Task: estimate the rev-vdW-DF2 result for gaseous C16H36N2O2Sb2 (SMILES CC(C)(C)[O][Sb]12=[Sb]([O]C(C)(C)C)([N]1C(C)(C)C)[N]2C(C)(C)C) (from the crystal with space group P21/c, 2 formula units per primitive cell).
Answer: total dipole moment 0.00 D, harmonic frequency of the softest vibrational mode 18 cm-1, average Sb–O bond length 2.024 Å, average Sb–N bond length 2.054 Å and mean Sb-Sb bond length 3.182 Å

Q: What does ωB97X-D3(BJ) give for gaseous V(N(CH3)2)Cl3?
A: The permanent dipole moment is 4.88 D.

Q: What does ωB97X-D3(BJ) give for gaseous HfCl2I2?
A: The permanent dipole moment is 0.50 D.

Q: What does ωB97M-V without VV10//ωB97X-D3(BJ) give for gaseous LaEt3 (name: triethyllanthanum)?
A: The total dipole moment is 1.59 D.

Q: What does ωB97X-D3(BJ) give for gaseous Sc(C2H5)2Br?
A: The permanent dipole moment is 3.29 D.

Q: What does ωB97X-D3(BJ) give for gaseous Ta(CH3)Cl2F2?
A: The permanent dipole moment is 1.57 D.

Task: estimate the ωB97X-D3(BJ) result for gaseous RhH(EtCp)(PH2)(CO).
Answer: permanent dipole moment 3.02 D

Q: What does ωB97X-D3(BJ) give for gaseous SiBrF3?
A: The permanent dipole moment is 0.78 D.

Task: estimate the ωB97M-V without VV10//ωB97X-D3(BJ) result for gaseous AsMe2(tBu) (name: (tert-butyl)dimethylarsine).
Answer: total dipole moment 0.93 D

Task: estimate the ωB97X-D3(BJ) result for gaseous Ir(N(CH3)2)Cl2.
Answer: permanent dipole moment 5.69 D

Task: estimate the ωB97M-V without VV10//ωB97X-D3(BJ) result for gaseous P(OH)(OiPr)2 (name: hydroxydiisopropoxyphosphine).
Answer: total dipole moment 2.03 D

Q: What does ωB97X-D3(BJ) give for gaseous Ir(SiH2Cl)(C2H4)(acac)Cl (acac: acetylacetonate)?
A: The permanent dipole moment is 5.23 D.

Q: What does ωB97X-D3(BJ) give for gaseous Al(CH3CH(CH3)O)(Si(OH)3)(CH3)?
A: The permanent dipole moment is 1.85 D.

Q: What does ωB97X-D3(BJ) give for gaseous SiBr3NH2?
A: The permanent dipole moment is 2.36 D.

Task: estimate the scalar-relativistic r²SCAN result for a pair of neutral La and Pb atoms in vacuum (lowest electronic state found, positive if the Pb end is positive).
Answer: dipole moment at a separation of 0.4 Å 0.59 D, dipole moment at a separation of 0.45 Å 1.19 D, dipole moment at a separation of 0.5 Å 2.12 D, dipole moment at a separation of 0.6 Å -0.60 D, dipole moment at a separation of 0.7 Å 0.26 D and dipole moment at a separation of 0.8 Å 0.87 D

Task: estimate the rev-vdW-DF2 result for gaseous Al2Co(acac)4(OiPr)4 (from the crystal with space group C2/c, 2 formula units per primitive cell).
Answer: total dipole moment 0.00 D, average Al–O bond length 1.900 Å and average Co–O bond length 1.953 Å